Task: estimate the r²SCAN with HSE06 band edges result for the Hf_Ti defect in tetragonal TiBaO3 (P4mm, no. 99) (remark: the perfect host is probably unstable at 0 K).
Answer: single stable charge state of the dopant 0.00 e